Relaxed structures from a DFT study of Y on Al's site next to interstitial N in AlN (P63mc)

They can include metastable forms, forms that only their symmetry keeps from distorting, and reference structures, such as a clean host or a free molecule. Many lattices were held, and may come from another functional. Learned potentials proposed many of the starting structures, and made any amorphous part.

A supercell with the defect (35 Al, 37 N and 1 Y atoms, charge +2, net moment 1 μB), relaxed in r2SCAN:
73
Lattice="-7.7678 -2.6908 -4.9789 7.7678 2.6908 -4.9789 4.6607 -8.0725 4.9789" pbc="T T T"
N 1.557 -0.912 -8.083
N -1.555 -0.935 -8.038
Al -0.004 -1.764 -7.476
N -1.562 -4.476 -5.587
N 4.651 -4.491 -5.581
N -3.121 -1.8 -5.575
N 0.034 -1.815 -5.6
N 3.11 -1.803 -5.59
N 4.678 0.891 -5.588
N 1.544 -4.492 -5.502
Al -1.536 -0.946 -5.051
Al -3.121 -3.59 -4.987
Al -0.043 -3.574 -4.964
Al 3.128 -3.572 -4.979
Al 1.564 -0.908 -4.987
Al 4.658 -0.904 -4.987
Al 4.706 -6.256 -4.928
Al 6.215 1.746 -4.93
Al 1.524 -6.266 -4.838
N -1.544 -1.092 -3.176
N -4.695 -6.318 -3.077
N 7.785 -6.265 -3.068
N -1.573 -6.229 -3.085
N 4.73 -6.25 -3.052
N -3.126 -3.625 -3.093
N -0.02 -3.599 -3.097
N 3.106 -3.561 -3.108
N 6.158 -3.582 -3.083
N 1.55 -0.899 -3.086
N 4.647 -0.897 -3.094
N 7.717 -0.841 -3.105
N 1.55 -6.269 -2.887
N 8.781 -3.303 -2.862
Al -0.097 -7.225 -2.574
Al 3.212 -7.224 -2.603
Al 1.546 -4.371 -2.551
Al 6.243 -7.221 -2.496
Al -3.084 -7.142 -2.494
Al -4.658 -4.484 -2.502
Al -1.563 -4.466 -2.478
Al 4.606 -4.463 -2.487
Al -3.108 -1.858 -2.504
Al 0.018 -1.83 -2.505
Al 3.107 -1.778 -2.49
Al 6.183 -1.776 -2.499
Al 4.67 0.873 -2.477
Al 9.244 -1.494 -2.353
Al 7.452 -4.626 -2.293
Al 1.588 -6.277 -0.774
N -0.072 -7.203 -0.676
N 3.199 -7.212 -0.67
N 1.549 -4.419 -0.676
N -1.553 -9.864 -0.593
N 6.261 -7.196 -0.618
N -1.553 -4.485 -0.585
N 4.65 -4.464 -0.607
N -0.007 -1.781 -0.611
N 3.104 -1.798 -0.595
N 7.742 -4.496 -0.469
N 10.86 -4.475 -0.305
Al 4.731 -6.264 -0.069
Al 0.007 -8.97 -0.007
Al -1.575 -6.271 -0.016
Al 7.791 -6.333 0.026
Al -0.007 -3.575 -0.027
Al 3.09 -3.587 -0.015
Al 6.161 -3.547 0.027
Al 1.553 -0.9 -0.023
N 1.346 -6.452 1.057
N 4.85 -6.183 1.811
N 7.812 -6.307 1.895
Y 3.073 -7.157 2.48
Al 6.272 -7.184 2.484

A supercell with the defect (35 Al, 37 N and 1 Y atoms, charge +2, net moment 1 μB), relaxed in HSE06:
73
Lattice="-7.7678 -2.6908 -4.9789 7.7678 2.6908 -4.9789 4.6607 -8.0725 4.9789" pbc="T T T"
N 1.557 -0.915 -8.084
N -1.556 -0.932 -8.039
Al -0.007 -1.763 -7.478
N -1.562 -4.476 -5.588
N 4.652 -4.491 -5.58
N -3.121 -1.8 -5.576
N 0.034 -1.816 -5.601
N 3.11 -1.803 -5.592
N 4.677 0.89 -5.589
N 1.545 -4.492 -5.501
Al -1.537 -0.946 -5.051
Al -3.121 -3.589 -4.988
Al -0.045 -3.573 -4.962
Al 3.129 -3.572 -4.979
Al 1.564 -0.908 -4.988
Al 4.659 -0.904 -4.987
Al 4.706 -6.255 -4.928
Al 6.214 1.746 -4.931
Al 1.524 -6.267 -4.838
N -1.544 -1.091 -3.175
N -4.694 -6.317 -3.077
N 7.784 -6.268 -3.069
N -1.573 -6.228 -3.085
N 4.729 -6.25 -3.052
N -3.125 -3.625 -3.094
N -0.02 -3.6 -3.097
N 3.105 -3.559 -3.108
N 6.161 -3.584 -3.082
N 1.549 -0.898 -3.087
N 4.647 -0.897 -3.094
N 7.717 -0.841 -3.104
N 1.551 -6.27 -2.889
N 8.783 -3.299 -2.861
Al -0.1 -7.227 -2.57
Al 3.212 -7.223 -2.597
Al 1.547 -4.371 -2.551
Al 6.241 -7.225 -2.499
Al -3.081 -7.141 -2.494
Al -4.656 -4.483 -2.504
Al -1.562 -4.466 -2.478
Al 4.604 -4.461 -2.489
Al -3.107 -1.859 -2.505
Al 0.018 -1.833 -2.506
Al 3.107 -1.777 -2.491
Al 6.183 -1.776 -2.499
Al 4.67 0.874 -2.477
Al 7.434 -4.642 -2.284
Al 9.246 -1.474 -2.345
Al 1.585 -6.278 -0.774
N -0.066 -7.199 -0.676
N 3.195 -7.209 -0.663
N 1.549 -4.423 -0.674
N -1.554 -9.864 -0.594
N 6.26 -7.195 -0.621
N -1.553 -4.485 -0.584
N 4.651 -4.463 -0.609
N -0.007 -1.781 -0.612
N 3.103 -1.798 -0.596
N 7.742 -4.497 -0.469
N 10.86 -4.474 -0.316
Al 4.731 -6.263 -0.071
Al 0.006 -8.966 -0.011
Al -1.571 -6.273 -0.018
Al 7.792 -6.335 0.027
Al -0.006 -3.575 -0.028
Al 3.089 -3.587 -0.017
Al 6.161 -3.546 0.029
Al 1.552 -0.9 -0.025
N 1.341 -6.454 1.078
N 4.851 -6.182 1.811
N 7.813 -6.308 1.894
Y 3.09 -7.165 2.482
Al 6.275 -7.183 2.483

A supercell with the defect (35 Al, 37 N and 1 Y atoms, charge +2, net moment 1 μB), relaxed in PBEsol:
73
Lattice="-7.7678 -2.6908 -4.9789 7.7678 2.6908 -4.9789 4.6607 -8.0725 4.9789" pbc="T T T"
N 1.559 -0.915 -8.083
N -1.557 -0.934 -8.042
Al -0.004 -1.761 -7.477
N -1.561 -4.476 -5.589
N 4.653 -4.491 -5.58
N -3.117 -1.798 -5.571
N 0.035 -1.814 -5.599
N 3.111 -1.803 -5.592
N 4.678 0.891 -5.589
N 1.544 -4.493 -5.498
Al -3.118 -3.589 -4.987
Al -0.045 -3.572 -4.964
Al 3.13 -3.572 -4.982
Al -1.534 -0.939 -5.049
Al 1.566 -0.908 -4.986
Al 4.658 -0.903 -4.986
Al 4.709 -6.257 -4.937
Al 6.217 1.745 -4.937
Al 1.525 -6.266 -4.84
N -1.542 -1.078 -3.171
N -4.694 -6.319 -3.077
N 7.787 -6.266 -3.066
N -1.576 -6.229 -3.082
N 4.734 -6.249 -3.056
N -3.124 -3.624 -3.093
N -0.024 -3.596 -3.096
N 3.108 -3.559 -3.109
N 6.157 -3.581 -3.082
N 1.553 -0.9 -3.086
N 4.647 -0.896 -3.093
N 7.713 -0.838 -3.107
N 1.552 -6.269 -2.889
N 8.772 -3.3 -2.867
Al -0.097 -7.225 -2.579
Al 3.215 -7.223 -2.609
Al 1.546 -4.369 -2.556
Al 6.244 -7.222 -2.497
Al -3.087 -7.146 -2.493
Al -4.657 -4.486 -2.504
Al -1.564 -4.464 -2.474
Al 4.605 -4.465 -2.487
Al -3.106 -1.855 -2.504
Al 0.019 -1.824 -2.504
Al 3.109 -1.778 -2.489
Al 6.184 -1.776 -2.501
Al 4.67 0.873 -2.474
Al 9.242 -1.493 -2.352
Al 7.448 -4.63 -2.285
Al 1.592 -6.276 -0.774
N -0.071 -7.202 -0.674
N 3.204 -7.212 -0.675
N 1.55 -4.418 -0.675
N -1.547 -9.865 -0.591
N 6.261 -7.196 -0.616
N -1.552 -4.484 -0.582
N 4.651 -4.466 -0.604
N -0.003 -1.781 -0.611
N 3.107 -1.799 -0.593
N 7.742 -4.496 -0.458
N 10.863 -4.475 -0.318
Al 4.729 -6.267 -0.066
Al 0.01 -8.967 -0.003
Al -1.574 -6.271 -0.014
Al 7.792 -6.336 0.028
Al -0.005 -3.574 -0.028
Al 3.091 -3.588 -0.013
Al 6.16 -3.546 0.029
Al 1.556 -0.901 -0.023
N 1.339 -6.476 1.051
N 4.835 -6.193 1.819
N 7.81 -6.31 1.899
Al 6.266 -7.187 2.487
Y 3.045 -7.146 2.474

A supercell with the defect (35 Al, 37 N and 1 Y atoms, charge +2, net moment 1 μB), relaxed in RPBE:
73
Lattice="-7.7678 -2.6908 -4.9789 7.7678 2.6908 -4.9789 4.6607 -8.0725 4.9789" pbc="T T T"
N 1.558 -0.915 -8.085
N -1.558 -0.936 -8.039
Al -0.003 -1.761 -7.476
N -1.561 -4.476 -5.59
N 4.651 -4.492 -5.582
N -3.119 -1.798 -5.571
N 0.036 -1.815 -5.599
N 3.111 -1.803 -5.592
N 4.679 0.891 -5.59
N 1.545 -4.493 -5.497
Al -1.535 -0.939 -5.051
Al -3.118 -3.589 -4.988
Al -0.045 -3.573 -4.964
Al 3.129 -3.572 -4.982
Al 1.566 -0.908 -4.986
Al 4.658 -0.903 -4.988
Al 4.711 -6.256 -4.932
Al 6.217 1.744 -4.933
Al 1.524 -6.265 -4.838
N -1.542 -1.081 -3.173
N -4.694 -6.32 -3.078
N 7.787 -6.267 -3.067
N -1.575 -6.227 -3.083
N 4.736 -6.247 -3.053
N -3.124 -3.624 -3.094
N -0.024 -3.597 -3.096
N 3.107 -3.559 -3.109
N 6.155 -3.581 -3.085
N 1.552 -0.899 -3.086
N 4.646 -0.896 -3.095
N 7.712 -0.838 -3.108
N 1.55 -6.268 -2.891
N 8.773 -3.298 -2.858
Al -0.098 -7.226 -2.581
Al 3.214 -7.222 -2.611
Al 1.546 -4.369 -2.554
Al 6.245 -7.223 -2.497
Al -3.085 -7.144 -2.494
Al -4.657 -4.487 -2.505
Al -1.564 -4.464 -2.475
Al 4.604 -4.463 -2.486
Al -3.107 -1.856 -2.506
Al 0.019 -1.825 -2.505
Al 3.108 -1.777 -2.489
Al 6.184 -1.776 -2.502
Al 4.67 0.872 -2.474
Al 9.243 -1.488 -2.351
Al 7.444 -4.632 -2.287
Al 1.59 -6.278 -0.773
N -0.074 -7.204 -0.676
N 3.204 -7.212 -0.674
N 1.549 -4.418 -0.672
N -1.55 -9.865 -0.592
N 6.262 -7.197 -0.617
N -1.552 -4.485 -0.582
N 4.65 -4.465 -0.604
N -0.004 -1.78 -0.612
N 3.106 -1.799 -0.594
N 7.743 -4.497 -0.459
N 10.863 -4.475 -0.305
Al 4.73 -6.266 -0.069
Al 0.008 -8.968 -0.005
Al -1.575 -6.272 -0.016
Al 7.793 -6.337 0.027
Al -0.006 -3.574 -0.029
Al 3.091 -3.588 -0.014
Al 6.16 -3.545 0.027
Al 1.555 -0.901 -0.025
N 1.34 -6.477 1.059
N 4.842 -6.189 1.815
N 7.812 -6.31 1.898
Al 6.269 -7.186 2.486
Y 3.058 -7.148 2.484
